- SrCo2As2 in I4/mmm: r²SCAN electronic density of states near the Fermi level (within about 0.2 eV) 0.552 states/eV per atom, spin polarisation of the electronic states near the Fermi level 20.73 %, largest atomic spin magnetic moment 0.698 Bohr magnetons
- aluminium (Al): LDA elastic tensor component C44 44.31 GPa; vs experiment: C44 28.5 GPa (fcc)
- Sc3InN4 in C2/c: PBE (remark: doubtful: it includes the strain energy of another functional's geometry) relative energy vs. the C2/m ordering with 46% heteroatomic pairs -11.09 meV atom⁻¹
- CaCNP in R3m: PBEsol (remark: without LO-TO splitting) top zone-centre optical mode 1806 cm-1